Calculated properties

formula, symmetry, system, theory, remark, highest-frequency Γ mode without LO–TO splitting [cm^-1]
Rb2LiBi, Cmcm, "+2% biaxial strain in the (001) plane, other dimensions held", vdW-DF-C09, without LO-TO splitting, 383